Calculated properties

Calculations on a neutral Nb vacancy defect (VNb) (site 1 of 2) in Nb2WMoSi8 in Cmm2, #35 (36-atom cell, from the pure elements) with r²SCAN yield a formation energy E_f of 4.40 eV.
Calculations on neutral H at an interstitial site (H_{i}) in Ta4CoP in P4/mcc, #124 (24-atom cell, from the pure elements) with HSE06 (remark: doubtful: it includes the strain energy of another functional's geometry) yield a formation energy E_f of 0.06 eV.
With SG4, we obtain for a neutral Nb vacancy defect (VNb) (site 1 of 2) in Ta2Nb4C3N3 in P-3m1, #164 (48-atom cell, from the pure elements) (remark: doubtful: it includes the strain energy of another functional's geometry) a formation energy E_f of 3.35 eV.
With r²SCAN, we obtain for a neutral Se vacancy defect (VSe) (site 1 of 2) in ordered PbS0.25Se0.75 in Imm2, #44 (32-atom cell, from the pure elements) (remark: doubtful: it includes the strain energy of another functional's geometry) a formation energy E_f of 2.39 eV.